Simulation summary

alpha-quartz silica, Sn$_\text{Si}$–F$_\text{i}$ center, energetically preferred configuration in each charge state / r2SCAN (remark: not checked against measurements) / V$_{rel}$ (q = 0) 30.5 Å3
MgO (magnesium oxide), Rh$_\text{Mg}$ center, energetically preferred configuration in each charge state / HSE06 (remark: not checked against measurements) / relaxation volume in charge state +1 with the Fermi level at the valence band maximum 0.6 Å3 / ΔV$_{rel}$ (q = +1, E$_{F}$ = E$_{C}$) 11.0 Å3 / change in formation energy per unit tensile biaxial strain in the (001) plane for charge state +1 with the Fermi level at the valence band maximum -9 meV/% / ∂E$_{form}$/∂ε for [110] uniaxial loading with free lateral relaxation, tensile strain positive, charge +1, Fermi energy at the VBM -4 meV/%
m-hafnium oxide, Ca$_\text{Hf}$–Ta$_\text{Hf}$ center, energetically preferred configuration in each charge state / r2SCAN (remark: not checked against measurements) / relaxation volume in charge state -2 with the Fermi level at the valence band maximum 7.8 Å3 / ΔV$_{rel}$ (q = -2, E$_{F}$ = E$_{C}$) 6.0 Å3
GaAs (gallium arsenide), Ca$_\text{i}$ center, most stable configuration on the diffusion path / HSE06 (remark: the same calculation in r2SCAN missed its lab check) / relaxation volume in charge state +2 with the Fermi level at the valence band maximum 28.3 Å3 / ΔV$_{rel}$ (q = +2, E$_{F}$ = E$_{C}$) 65.8 Å3
TaC (space group Fm-3m), He migration by the interstitial mechanism, at the highest saddle for diffusion in three dimensions, He next to 2 C and 2 Ta / r2SCAN (remark: rough, from a coarse k-mesh) / V$_{rel}$ 7.5 Å3
sapphire (alumina), Ge$_\text{Al}$–Ge$_\text{Al}$ center, energetically preferred configuration in each charge state / DD-r²SCAN (remark: not checked against measurements) / V$_{rel}$ (q = 0) 12.4 Å3 / dE_f/dε for biaxial strain in the (001) plane, tension positive, q = 0 -409 meV/% / dE_f/dε (uniaxial stress ∥ [100], tensile ε > 0, q = 0) -144 meV/%
WN (space group Pm-3m), B trapped at a vacancy of N, B next to 6 W / r2SCAN (remark: rough, from a coarse k-mesh) / V$_{rel}$ 5.1 Å3
cubic yttrium oxide, Zr$_\text{Y}$–Zr$_\text{Y}$ center, energetically preferred configuration in each charge state / r2SCAN (remark: not checked against measurements) / V$_{rel}$ (q = 0) -9.4 Å3 / (dE_f/dε_∥)_min over orientations, (001) biaxial strain, tension positive, q = 0 77 meV/% / upper bound over defect orientations of the formation energy change per unit tensile biaxial strain in the (001) plane, defect charge 0 104 meV/% / strain derivative of the defect formation energy for uniaxial stress along [110] (tensile strain positive), charge state 0, minimum over defect orientations 4 meV/% / dE_f/dε for uniaxial stress ∥ [110] (ε > 0 in tension, q = 0, max. over orientations) 61 meV/%
CdTe (cadmium telluride), As$_\text{Te}$ center, energetically preferred configuration in each charge state / HSE06 (remark: not checked against measurements) / relaxation volume in charge state -1 with the Fermi level at the valence band maximum -15.7 Å3 / ΔV$_{rel}$ (q = -1, E$_{F}$ = E$_{C}$) -29.5 Å3 / change in formation energy per unit tensile biaxial strain in the (001) plane for charge state -1 with the Fermi level at the valence band maximum 27 meV/% / ∂E$_{form}$/∂ε for [110] uniaxial loading with free lateral relaxation, tensile strain positive, charge -1, Fermi energy at the VBM 13 meV/%
alpha-calcium fluoride, V$_\text{Ca}$–F$_\text{i}$ center, energetically preferred configuration in each charge state / DD-r²SCAN (remark: not checked against measurements) / relaxation volume in charge state -2 with the Fermi level at the valence band maximum 21.4 Å3 / ΔV$_{rel}$ (q = -2, E$_{F}$ = E$_{C}$) -1.3 Å3
Si (silicon), Zn$_\text{Si}$–Ni$_\text{i}$ center, energetically preferred configuration in each charge state / r2SCAN (remark: the spin is unsure) / V$_{rel}$ (q = 0) 3.7 Å3 / dE_f/dε for biaxial strain in the (001) plane, tension positive, q = 0 -28 meV/% / strain derivative of the defect formation energy for uniaxial stress along [110] (tensile strain positive), charge state 0, minimum over defect orientations -46 meV/% / dE_f/dε for uniaxial stress ∥ [110] (ε > 0 in tension, q = 0, max. over orientations) 20 meV/%
HfZrO$_{4}$ (HZO) (space group No. 7), Al$_\text{Zr}$–La$_\text{Zr}$ center, alloy with ordered site occupancies, energetically preferred defect structure taken separately for each charge / DD-r²SCAN (remark: not checked against measurements) / relaxation volume in charge state -2 with the Fermi level at the valence band maximum 9.1 Å3 / ΔV$_{rel}$ (q = -2, E$_{F}$ = E$_{C}$) 4.8 Å3 / change in formation energy per unit tensile biaxial strain in the (001) plane for charge state -2 with the Fermi level at the valence band maximum -146 meV/% / ∂E$_{form}$/∂ε for [100] uniaxial loading with free lateral relaxation, tensile strain positive, charge -2, Fermi energy at the VBM 4 meV/%
ZnO (zinc oxide), Ag$_\text{Zn}$–V$_\text{Zn}$ center, energetically preferred configuration in each charge state / HSEsol (remark: not checked against measurements) / V$_{rel}$ (q = 0) 2.8 Å3 / dE_f/dε for biaxial strain in the (001) plane, tension positive, q = 0 -40 meV/% / strain derivative of the defect formation energy for uniaxial stress along [100] (tensile strain positive), charge state 0, minimum over defect orientations -39 meV/% / dE_f/dε for uniaxial stress ∥ [100] (ε > 0 in tension, q = 0, max. over orientations) 3 meV/%
anatase titanium dioxide (space group No. 141), Zn$_\text{i}$ center, most stable configuration on the diffusion path / HSE06 (remark: not checked against measurements) / relaxation volume in charge state +2 with the Fermi level at the valence band maximum 8.0 Å3 / ΔV$_{rel}$ (q = +2, E$_{F}$ = E$_{C}$) 7.6 Å3
ZnTe (zinc telluride), Bi$_\text{Zn}$ center, energetically preferred configuration in each charge state / r2SCAN (remark: not checked against measurements) / relaxation volume in charge state +1 with the Fermi level at the valence band maximum 32.7 Å3 / ΔV$_{rel}$ (q = +1, E$_{F}$ = E$_{C}$) 48.8 Å3 / change in formation energy per unit tensile biaxial strain in the (001) plane for charge state +1 with the Fermi level at the valence band maximum -93 meV/% / ∂E$_{form}$/∂ε for [110] uniaxial loading with free lateral relaxation, tensile strain positive, charge +1, Fermi energy at the VBM -46 meV/%
C-type scandium oxide, Pd$_\text{i}$ center, most stable configuration on the diffusion path / HSE06 (remark: a rival form or path lies close; not checked against measurements) / V$_{rel}$ (q = 0) 14.6 Å3
wurtzite GaN (space group P63mc), Si on Ga's site next to a vacancy of Ga, in its lowest form at each charge / HSE06 (remark: not checked against measurements) / relaxation volume in charge state -1 with the Fermi level at the valence band maximum -2.7 Å3 / ΔV$_{rel}$ (q = -1, E$_{F}$ = E$_{C}$) -8.8 Å3 / change in formation energy per unit tensile biaxial strain in the (001) plane for charge state -1 with the Fermi level at the valence band maximum 57 meV/% / lowest slope of formation energy vs. tensile strain among defect orientations, uniaxial stress along [100], charge -1, Fermi level at the valence band maximum -6 meV/% / max ∂E$_{form}$/∂ε for [100] uniaxial stress, tension positive, maximum taken over orientations, charge state q = -1, ε$_{F}$ = VBM 47 meV/%
rhombohedral lanthanum aluminate, Sr$_\text{La}$ center, energetically preferred configuration in each charge state / HSE06 (remark: rough, as the host's stress is far from linear; not checked against measurements) / relaxation volume in charge state +1 with the Fermi level at the valence band maximum 1.4 Å3 / ΔV$_{rel}$ (q = +1, E$_{F}$ = E$_{C}$) -0.1 Å3
bcc iron (space group No. 229), Ni$_\text{Fe}$ center / PBEsol (remark: the same calculation in RPBE missed its lab check) / V$_{rel}$ 1.2 Å3 / biaxial strain coefficient of the formation energy, (110) plane, tensile strain positive -20 meV/% / slope of defect formation energy vs. axial tensile strain, uniaxial stress in the [100] direction -5 meV/%
beta-gallium oxide (space group No. 12), Li$_\text{Ga}$–Zr$_\text{Ga}$ center, energetically preferred configuration in each charge state / DD-r²SCAN (remark: not checked against measurements) / V$_{rel}$ (q = 0) 8.6 Å3
InP (indium phosphide), Cd$_\text{In}$–V$_\text{P}$ center, energetically preferred configuration in each charge state / DD-r²SCAN / V$_{rel}$ (q = 0) -10.9 Å3 / (dE_f/dε_∥)_min over orientations, (001) biaxial strain, tension positive, q = 0 24 meV/% / upper bound over defect orientations of the formation energy change per unit tensile biaxial strain in the (001) plane, defect charge 0 85 meV/% / strain derivative of the defect formation energy for uniaxial stress along [110] (tensile strain positive), charge state 0, minimum over defect orientations 6 meV/% / dE_f/dε for uniaxial stress ∥ [110] (ε > 0 in tension, q = 0, max. over orientations) 78 meV/%
4H-silicon carbide (space group No. 186), Mg$_\text{Si}$–V$_\text{C}$ center, energetically preferred configuration in each charge state / r2SCAN (remark: not checked against measurements) / relaxation volume in charge state +1 with the Fermi level at the valence band maximum 4.3 Å3 / ΔV$_{rel}$ (q = +1, E$_{F}$ = E$_{C}$) 4.6 Å3 / change in formation energy per unit tensile biaxial strain in the (001) plane for charge state +1 with the Fermi level at the valence band maximum -102 meV/% / lowest slope of formation energy vs. tensile strain among defect orientations, uniaxial stress along [100], charge +1, Fermi level at the valence band maximum -62 meV/% / max ∂E$_{form}$/∂ε for [100] uniaxial stress, tension positive, maximum taken over orientations, charge state q = +1, ε$_{F}$ = VBM 2 meV/%
ZrSiO$_{4}$ (zirconium silicate) (space group No. 141), N$_\text{O}$–N$_\text{O}$ center, energetically preferred configuration in each charge state / r2SCAN (remark: the pair may not be bound; not checked against measurements) / relaxation volume in charge state -2 with the Fermi level at the valence band maximum 7.6 Å3 / ΔV$_{rel}$ (q = -2, E$_{F}$ = E$_{C}$) -1.2 Å3 / change in formation energy per unit tensile biaxial strain in the (001) plane for charge state -2 with the Fermi level at the valence band maximum -94 meV/% / ∂E$_{form}$/∂ε for [100] uniaxial loading with free lateral relaxation, tensile strain positive, charge -2, Fermi energy at the VBM -45 meV/%
HfSiO$_{4}$ (hafnium silicate) (space group No. 141), P$_\text{Si}$–Si$_\text{Hf}$ center, energetically preferred configuration in each charge state / DD-r²SCAN (remark: not checked against measurements) / V$_{rel}$ (q = 0) -1.3 Å3
AlAs (aluminum arsenide), Sn$_\text{Al}$–V$_\text{Al}$ center, most stable configuration on the diffusion path / HSE06 (remark: a rival form or path lies close; not checked against measurements) / relaxation volume in charge state -2 with the Fermi level at the valence band maximum -3.4 Å3 / ΔV$_{rel}$ (q = -2, E$_{F}$ = E$_{C}$) 3.5 Å3
sinoite (disilicon dinitride oxide), vanadium at the silicon position, energetically preferred configuration in each charge state / DD-r²SCAN (remark: not checked against measurements) / V$_{rel}$ (q = 0) 6.4 Å3
wurtzite AlN (space group P63mc), Hf on Al's site next to Mg on Al's site, in its lowest form at each charge / DD-r²SCAN (remark: not checked against measurements) / V$_{rel}$ (q = 0) 12.0 Å3 / dE_f/dε for biaxial strain in the (001) plane, tension positive, q = 0 -349 meV/% / strain derivative of the defect formation energy for uniaxial stress along [100] (tensile strain positive), charge state 0, minimum over defect orientations -133 meV/% / dE_f/dε for uniaxial stress ∥ [100] (ε > 0 in tension, q = 0, max. over orientations) -120 meV/%
Ni2Al3 (space group P-3m1), He migration by the interstitial mechanism, at the highest saddle for diffusion in three dimensions, He next to 2 Ni and 1 Al / r2SCAN (remark: rough, from a coarse k-mesh) / V$_{rel}$ 11.6 Å3
zinc-blende ZnS (space group F-43m), Co on Zn's site, in its lowest form at each charge / r2SCAN (remark: not checked against measurements) / V$_{rel}$ (q = 0) -2.1 Å3 / dE_f/dε for biaxial strain in the (001) plane, tension positive, q = 0 8 meV/% / dE_f/dε (uniaxial stress ∥ [110], tensile ε > 0, q = 0) 4 meV/%
CoSi (cobalt monosilicide) (space group No. 198), interstitial chlorine diffusion, highest saddle point for 3D diffusion, Cl coordinated by 2 Co and 3 Si, host Co displaced from lattice sites / r2SCAN (remark: rough, from a coarse k-mesh) / V$_{rel}$ 25.7 Å3
quartz-type germanium dioxide, Cl$_\text{i}$ center, most stable configuration on the diffusion path / PBEsol (remark: not checked against measurements) / relaxation volume in charge state +1 with the Fermi level at the valence band maximum 18.0 Å3 / ΔV$_{rel}$ (q = +1, E$_{F}$ = E$_{C}$) 23.0 Å3
TaN (space group P-6m2), I migration by the interstitial mechanism, at rest I takes a site of N and pushes that atom out, at the highest saddle for diffusion in three dimensions, I next to 2 N and 3 Ta, host N displaced off the lattice sites / r2SCAN (remark: rough, from a coarse k-mesh) / V$_{rel}$ 37.0 Å3